Simulation summary

Pd4Sc5Si6 in No. 71, r2SCAN-relaxed structure, a < b < c by r²SCAN => product ρλ of resistivity and mean free path (constant mean free path, along a) 23.6 ×10⁻¹⁶ Ω m², product ρλ of resistivity and mean free path (constant mean free path, along b) 40.3 ×10⁻¹⁶ Ω m², product ρλ of resistivity and mean free path (constant mean free path, along c) 61.7 ×10⁻¹⁶ Ω m², product ρλ of resistivity and mean free path (constant mean free path, from the conductivity's mean over directions) 36.0 ×10⁻¹⁶ Ω m²
Y2Zn17 in No. 166, structure optimized with r2SCAN by HSE06 => product ρλ of resistivity and mean free path (constant mean free path, along a) 20.3 ×10⁻¹⁶ Ω m², product ρλ of resistivity and mean free path (constant mean free path, along c) 19.2 ×10⁻¹⁶ Ω m², product ρλ of resistivity and mean free path (constant mean free path, from the conductivity's mean over directions) 19.9 ×10⁻¹⁶ Ω m²
hexagonal close-packed strontium, structure optimized with r2SCAN by HSE06 => product ρλ of resistivity and mean free path (constant mean free path, along a) 35.5 ×10⁻¹⁶ Ω m², product ρλ of resistivity and mean free path (constant mean free path, along c) 19.6 ×10⁻¹⁶ Ω m², product ρλ of resistivity and mean free path (constant mean free path, from the conductivity's mean over directions) 27.9 ×10⁻¹⁶ Ω m²
Ga9Rh2 in No. 14, at the r2SCAN equilibrium geometry, lattice constants ordered b < a < c by r²SCAN+SOC => product ρλ of resistivity and mean free path (constant mean free path, from the conductivity's mean over directions) 27.0 ×10⁻¹⁶ Ω m²
Chevrel phase LiMo6S8, structure optimized with r2SCAN by PBEsol => product ρλ of resistivity and mean free path (constant mean free path, along a) 36.8 ×10⁻¹⁶ Ω m², product ρλ of resistivity and mean free path (constant mean free path, along c) 27.2 ×10⁻¹⁶ Ω m², product ρλ of resistivity and mean free path (constant mean free path, from the conductivity's mean over directions) 32.9 ×10⁻¹⁶ Ω m²
inverse perovskite Ba3OPb in No. 221, structure optimized with r2SCAN by HSE06 (remark: without dispersion, so weakly bound layers or chains may lie too far apart; its Fermi surface is small, so slight doping could change this greatly; it has a gap, or nearly one, in some functional, so may be no metal) => product ρλ of resistivity and mean free path (constant mean free path) 961 ×10⁻¹⁶ Ω m²
body-centered cubic metallic lithium by TASK (remark: not checked against measurements) => product ρλ of resistivity and mean free path (constant mean free path) 9.66 ×10⁻¹⁶ Ω m²
B2Co3Zr in No. 191 by r²SCAN (remark: not checked against measurements; the phonons aren't converged; the lattice has imaginary phonons at 295 K in one or more functionals) => product ρλ of resistivity and mean free path (constant mean free path, along a) 22.8 ×10⁻¹⁶ Ω m², product ρλ of resistivity and mean free path (constant mean free path, along c) 5.04 ×10⁻¹⁶ Ω m², product ρλ of resistivity and mean free path (constant mean free path, averaged over directions) 10.5 ×10⁻¹⁶ Ω m²
BaNiO3-type barium titanium trisulfide, structure optimized with r2SCAN by PBEsol (remark: its Fermi surface is small, so slight doping could change this greatly; it has a gap, or nearly one, in some functional, so may be no metal) => product ρλ of resistivity and mean free path (constant mean free path, along a) 220 ×10⁻¹⁶ Ω m², product ρλ of resistivity and mean free path (constant mean free path, along c) 102 ×10⁻¹⁶ Ω m², product ρλ of resistivity and mean free path (constant mean free path, from the conductivity's mean over directions) 159 ×10⁻¹⁶ Ω m²
Ag2CaGe2 in No. 139, structure optimized with r2SCAN by LAK => product ρλ of resistivity and mean free path (constant mean free path, along a) 18.5 ×10⁻¹⁶ Ω m², product ρλ of resistivity and mean free path (constant mean free path, along c) 12.4 ×10⁻¹⁶ Ω m², product ρλ of resistivity and mean free path (constant mean free path, from the conductivity's mean over directions) 15.9 ×10⁻¹⁶ Ω m²
Ag2AlSc in No. 225 by HSE06 (remark: not checked against measurements) => product ρλ of resistivity and mean free path (constant mean free path) 14.8 ×10⁻¹⁶ Ω m²
YNiC2 in Amm2, r2SCAN structure, axes a < b < c by PBEsol (remark: the lattice has imaginary phonons at 295 K in one or more functionals) => product ρλ of resistivity and mean free path (constant mean free path, along a) 10.4 ×10⁻¹⁶ Ω m², product ρλ of resistivity and mean free path (constant mean free path, along b) 34.0 ×10⁻¹⁶ Ω m², product ρλ of resistivity and mean free path (constant mean free path, along c) 50.6 ×10⁻¹⁶ Ω m², product ρλ of resistivity and mean free path (constant mean free path, from the conductivity's mean over directions) 20.7 ×10⁻¹⁶ Ω m²
Ir4Si5 in No. 11, at the r2SCAN equilibrium geometry, lattice constants ordered b < a < c by r²SCAN => product ρλ of resistivity and mean free path (constant mean free path, from the conductivity's mean over directions) 29.0 ×10⁻¹⁶ Ω m²
Laves phase CsBi2 in Fd-3m, r2SCAN structure by r²SCAN+SOC (remark: without dispersion, so weakly bound layers or chains may lie too far apart) => product ρλ of resistivity and mean free path (constant mean free path) 22.5 ×10⁻¹⁶ Ω m²
TlCu4Se3 in P4/mmm, r2SCAN structure by HSE06 => product ρλ of resistivity and mean free path (constant mean free path, along a) 24.6 ×10⁻¹⁶ Ω m², product ρλ of resistivity and mean free path (constant mean free path, along c) 128 ×10⁻¹⁶ Ω m², product ρλ of resistivity and mean free path (constant mean free path, from the conductivity's mean over directions) 33.7 ×10⁻¹⁶ Ω m²
InPd3 in No. 221, structure optimized with r2SCAN by r²SCAN => product ρλ of resistivity and mean free path (constant mean free path) 9.95 ×10⁻¹⁶ Ω m²
La4Pb3 in No. 220, structure optimized with r2SCAN by HSE06 (remark: its Fermi surface is small, so slight doping could change this greatly; it has a gap, or nearly one, in some functional, so may be no metal) => product ρλ of resistivity and mean free path (constant mean free path) 617 ×10⁻¹⁶ Ω m²
pyrite-type RhSe2 in Pa-3, r2SCAN structure by LAK => product ρλ of resistivity and mean free path (constant mean free path) 11.9 ×10⁻¹⁶ Ω m²
CdPd3O4 in Pm-3n, r2SCAN structure by PBEsol (remark: it has a gap, or nearly one, in some functional, so may be no metal) => product ρλ of resistivity and mean free path (constant mean free path) 79.1 ×10⁻¹⁶ Ω m²
Li7Sn2 in No. 65, relaxed using the r2SCAN functional, c the shortest axis and b the longest by HSE06 => product ρλ of resistivity and mean free path (constant mean free path, along a) 58.7 ×10⁻¹⁶ Ω m², product ρλ of resistivity and mean free path (constant mean free path, along b) 165 ×10⁻¹⁶ Ω m², product ρλ of resistivity and mean free path (constant mean free path, along c) 29.8 ×10⁻¹⁶ Ω m², product ρλ of resistivity and mean free path (constant mean free path, from the conductivity's mean over directions) 52.9 ×10⁻¹⁶ Ω m²
ScRhGe in Pnma, r2SCAN structure, axes b < a < c by r²SCAN => product ρλ of resistivity and mean free path (constant mean free path, along a) 35.4 ×10⁻¹⁶ Ω m², product ρλ of resistivity and mean free path (constant mean free path, along b) 20.5 ×10⁻¹⁶ Ω m², product ρλ of resistivity and mean free path (constant mean free path, along c) 29.0 ×10⁻¹⁶ Ω m², product ρλ of resistivity and mean free path (constant mean free path, from the conductivity's mean over directions) 26.9 ×10⁻¹⁶ Ω m²
rock salt niobium(IV) carbide in No. 225, structure optimized with r2SCAN by PBEsol => product ρλ of resistivity and mean free path (constant mean free path) 7.18 ×10⁻¹⁶ Ω m²
Au5InK3 in No. 74, r2SCAN-optimized geometry with lattice parameters a < c < b by PBEsol => product ρλ of resistivity and mean free path (constant mean free path, along a) 27.9 ×10⁻¹⁶ Ω m², product ρλ of resistivity and mean free path (constant mean free path, along b) 43.0 ×10⁻¹⁶ Ω m², product ρλ of resistivity and mean free path (constant mean free path, along c) 46.6 ×10⁻¹⁶ Ω m², product ρλ of resistivity and mean free path (constant mean free path, from the conductivity's mean over directions) 37.2 ×10⁻¹⁶ Ω m²
Cu4InSc in No. 216, structure optimized with r2SCAN by HSE06 => product ρλ of resistivity and mean free path (constant mean free path) 149 ×10⁻¹⁶ Ω m²
β1-AlCu3, structure optimized with r2SCAN by HSE06 (remark: the lattice has imaginary phonons at 295 K in one or more functionals) => product ρλ of resistivity and mean free path (constant mean free path) 7.10 ×10⁻¹⁶ Ω m²
AgLi2Sn in No. 216, structure optimized with r2SCAN by r²SCAN => product ρλ of resistivity and mean free path (constant mean free path) 12.2 ×10⁻¹⁶ Ω m²
CsCl-type AgLi in No. 221 by RPBE (remark: not checked against measurements) => product ρλ of resistivity and mean free path (constant mean free path) 10.6 ×10⁻¹⁶ Ω m²
HgMg2 in No. 62, at the r2SCAN equilibrium geometry, lattice constants ordered b < a < c by PBEsol => product ρλ of resistivity and mean free path (constant mean free path, along a) 12.1 ×10⁻¹⁶ Ω m², product ρλ of resistivity and mean free path (constant mean free path, along b) 12.1 ×10⁻¹⁶ Ω m², product ρλ of resistivity and mean free path (constant mean free path, along c) 12.0 ×10⁻¹⁶ Ω m², product ρλ of resistivity and mean free path (constant mean free path, from the conductivity's mean over directions) 12.1 ×10⁻¹⁶ Ω m²
Pd2Si in P-62m by PBEsol (remark: not checked against measurements) => product ρλ of resistivity and mean free path (constant mean free path, along a) 22.7 ×10⁻¹⁶ Ω m², product ρλ of resistivity and mean free path (constant mean free path, along c) 14.3 ×10⁻¹⁶ Ω m², product ρλ of resistivity and mean free path (constant mean free path, averaged over directions) 18.9 ×10⁻¹⁶ Ω m²
BaPd in No. 63, r2SCAN-optimized geometry with lattice parameters a < c < b by r²SCAN => product ρλ of resistivity and mean free path (constant mean free path, along a) 130 ×10⁻¹⁶ Ω m², product ρλ of resistivity and mean free path (constant mean free path, along b) 120 ×10⁻¹⁶ Ω m², product ρλ of resistivity and mean free path (constant mean free path, along c) 62.4 ×10⁻¹⁶ Ω m², product ρλ of resistivity and mean free path (constant mean free path, from the conductivity's mean over directions) 93.5 ×10⁻¹⁶ Ω m²
TiPdGe in Pnma, r2SCAN structure, axes b < a < c by PBEsol => product ρλ of resistivity and mean free path (constant mean free path, along a) 142 ×10⁻¹⁶ Ω m², product ρλ of resistivity and mean free path (constant mean free path, along b) 106 ×10⁻¹⁶ Ω m², product ρλ of resistivity and mean free path (constant mean free path, along c) 135 ×10⁻¹⁶ Ω m², product ρλ of resistivity and mean free path (constant mean free path, from the conductivity's mean over directions) 126 ×10⁻¹⁶ Ω m²
Hf3Ir5B2 in P4/mbm, r2SCAN structure by r²SCAN => product ρλ of resistivity and mean free path (constant mean free path, along a) 304 ×10⁻¹⁶ Ω m², product ρλ of resistivity and mean free path (constant mean free path, along c) 5.56 ×10⁻¹⁶ Ω m², product ρλ of resistivity and mean free path (constant mean free path, from the conductivity's mean over directions) 16.1 ×10⁻¹⁶ Ω m²